Calculated properties

1T-hafnium disulphide (P-3m1), Gd on the Hf site
functional: r2SCAN+rVV10
Bader charge of the Gd atom in charge state -1: 1.87 e